Calculated properties

We ran r2SCAN+U on Fe3PaO8 [Cm] and found that its bulk modulus is 168 GPa.
When InZr$_{4}$N$_{3}$ [P6$_{3}$/mmc] is calculated with r2SCAN, the spin polarisation of the current, negative for the minority spin is 0.00 %, the lowest plasma frequency of any direction is 2.42 eV, the highest plasma frequency of any direction is 2.56 eV, the resistivity times mean free path is 31.9 10⁻¹⁶ Ω m², the resistivity times mean free path, along the best axis is 30.1 10⁻¹⁶ Ω m² and the resistivity times mean free path, along the worst axis is 32.9 10⁻¹⁶ Ω m².
When the (110) facet of Ni$_{3}$RhAl$_{4}$ [P4/mmm] (spin polarisation off) is calculated with r2SCAN, the work function is 4.85 eV.
When SrCdTl [C2/m] is calculated with r2SCAN, the phonon-limited resistivity at 300 K is 42.1 μΩ cm.
When Fe2CoAl [Pmmm] is calculated with r2SCAN, the largest atomic moment is 2.86 μB, the magnetisation is 1.55 T, the size of the spin polarisation at Fermi level is 45 % and the lead of parallel spins over the best other order is 71 meV per magnetic atom.
When BaTaF7 [Pa-3] is calculated with r2SCAN0 (remark: without LO-TO splitting), the highest zone-center phonon is 671 cm⁻¹.
We ran r2SCAN+rVV10 on CuGaGeTe4 [I-4] and found that its density is 5.87 g/cm³, its energy above competing phases is -6 meV/atom and its cohesive energy is 3.24 eV/atom.
We ran r2SCAN+U on ScCrTeO$_{6}$ [P-31c] and found that its largest atomic moment is 2.42 μB, its magnetisation is 0.00 T and its lead of parallel spins over the best other order is -7 meV per magnetic atom.
When LaNiCuSn$_{2}$ [P4/nmm] is calculated with r2SCAN, the volume is 20.8 Å³ per atom.
When Sc$_{3}$InSe$_{6}$ [R3] is calculated with r2SCAN, the shear modulus is 28 GPa and the Young's modulus is 75 GPa.
When Na$_{5}$YO$_{4}$ [Pbca] (temperature: 300, mass of: Y, mass: 23.0) is calculated with Boltzmann equation in PET-MAD, on a structure that the potential relaxed and DFT didn't, with Y's mass set to 23, the share of the lattice thermal conductivity that is tunnelling between modes at 300 K by the Boltzmann equation in a learned potential, with one element's mass changed is 28.71 %, the share of the heat-carrying phonons' scattering that is by four-phonon collisions at 300 K by the Boltzmann equation in a learned potential, with one element's mass changed is 5.1 %, the free path beyond which half of the heat is carried at 300 K by the Boltzmann equation in a learned potential, with one element's mass changed is 26.9 nm, the lattice thermal conductivity along a at 300 K by the Boltzmann equation in a learned potential, with one element's mass changed is 2.83 W/(m K), the lattice thermal conductivity along b at 300 K by the Boltzmann equation in a learned potential, with one element's mass changed is 2.91 W/(m K) and the lattice thermal conductivity along c at 300 K by the Boltzmann equation in a learned potential, with one element's mass changed is 2.84 W/(m K).
We ran r2SCAN+rVV10 on Rh$_{3}$Pb$_{2}$S$_{2}$ [R-3m] and found that its volume is 18.8 Å³ per atom.